We ran r²SCAN+U on perovskite DyNiO₃ (Pnma) and found that its DOS at the Fermi level is 0.12 per eV per atom. We ran r²SCAN on Sn-119 Mossbauer data on CaLaCuSn (F4̄3m) and found that its Sn Mössbauer isomer shift with respect to CaSnO₃ or SnO₂ is 1.98 mm/s and its Sn quadrupole splitting is 0.00 mm/s. When Sr₂PaO₄ (Pbam) is calculated with r²SCAN, the c-axis hole effective mass is 30 m_0 and the hole effective mass along the a axis is 38 m_0. When manganese metatitanate (R3̄c) is calculated with r²SCAN+U, the density of states effective mass for electrons is 4.9 m_0, the CB effective density of states at 300 K is 2.7e+20 cm⁻³, the energy offset of the next same-spin conduction band is 0.00 eV, the m_h is 6.3 m_0, the hole DOS effective mass is 8.3 m_0 and the N_V (300 K) is 6e+20 cm⁻³. When Ba₂RhPt₃Ga₄ (P4̄m2) is calculated with r²SCAN, the unscreened Drude plasma energy is 3.66 eV, the minimum unscreened plasma energy over polarizations is 2.74 eV, the lowest plasmon energy ħω_pl is 11.97 eV, the −ε_1/ε_2 at 633 nm is 0.50, the total solar absorptance of an opaque surface is 38 % and the T_lum (film thickness 10 nm) is 33 %. We ran r²SCAN on Sr₃TaN₃ (P6₃/m) and found that its hole effective mass m_h* in the (001) plane is 46 m_0 and its c-axis hole effective mass is 0.43 m_0. When Y₄P₂Te (R3̄m) is calculated with r²SCAN+rVV10, the resistivity–mean free path product along the worst axis is 120 ×10⁻¹⁶ Ω m². When KBiHgBr₆ (P312) is calculated with r²SCAN+rVV10 shifted to the HSE06 gap, the refractive index perpendicular to the c axis at 589 nm is 2.12 and the n_c(589 nm) is 2.09.